Calculated properties

Experiment gives BaSe (Fm-3m) a static permittivity of 10.7. GAM gives rock-salt BaSe (Fm-3m) a static relative permittivity of 14.8.
r2SCAN meta-GGA gives GaAl3S2Te4 (P1, #1) a static relative permittivity of 9.2.